Calculated properties

| Formula | Symmetry | Method | Remark | Mixing energy relative to TaSnSe4 and VSnSe4 in the C2/m structure [meV/atom] |
|---|---|---|---|---|
| TaVSn2Se8 | P-1 | HSE06+D3(BJ) | doubtful: the cell and its end members may not have kept one structure | -39.51 |